Simulation summary

Compound; Case; Functional; Remark; Result
Ge(100)-(2×1) slab fully I-capped at the dimers, one I per dimer atom; etch step (*Ge)2(*GeI)GeI + Br(g) → (*Ge)2GeIBr + *GeI• (Br• breaking the Ge-Ge dimer bond), 1.28 nm² surface cell; HSE06-D3(BJ)//r²SCAN+rVV10; "this method missed its lab check on barriers; its electronic state is in doubt; semilocal DFT tends to lower or remove radicals' barriers; the etchant has already bound at the start; the saddle may be that of another motion"; activation barrier (from an intermediate) 0.08 eV
Si(001)-(2×1) with SB steps having rebonded edges and H passivation away from the reaction site; reaction SiH3CH3(g) → SiH3* + CH3* (dissociative adsorption) at the two atoms of the upper terrace's last dimer (bare Si and bare Si), 4.73 nm² surface cell; rev-vdW-DF2//r²SCAN+rVV10; "r2SCAN+rVV10 missed its lab check on barriers; a bare dimer is flat rather than buckled in some state"; "activation barrier (from the adsorbed state) 1.20 eV; transition-state energy (relative to the separated reactants) 0.86 eV; reverse barrier 2.98 eV; overall barrier (largest rise from any state to a later one) 1.20 eV"
Si0.5Ge0.5(100), OH-terminated Si and H-terminated Ge in each dimer, on alternate sides of the row; etch step (*Ge)(*GeH)(*Si)Si(OH) + HF(g) + HF(g) → (*Ge)(*GeH)(*Si)SiF + HF(g) + H2O(g) (HF replacing OH, with a second HF as the proton's relay), bonded neighbors of one Si in the initial state: O (1.66 Å), Si (2.37 Å), Ge (2.39 Å), Ge (2.46 Å), lateral cell area 1.22 nm²; r²SCAN+rVV10; "this method missed its lab check on barriers; one random arrangement of the alloy"; "activation barrier (from the adsorbed state) 0.73 eV; transition-state energy (relative to the separated reactants) -0.47 eV; reverse barrier (from the adsorbed products) 0.83 eV; overall barrier (largest rise from any state to a later one, desorption included) 0.88 eV"
pristine rutile TiO2(110); ligand transfer O* + COF2 → O-COF* + F*, which hands F to a top Ti atom (originally bonded to 5 O), 1.15 nm² surface cell; RPBE//r²SCAN+rVV10; "not checked against measurements; sensitive to the slab's thickness"; "activation barrier (from the adsorbed state) 0.93 eV; transition-state energy (relative to the separated reactants) 0.93 eV; reverse barrier 2.21 eV"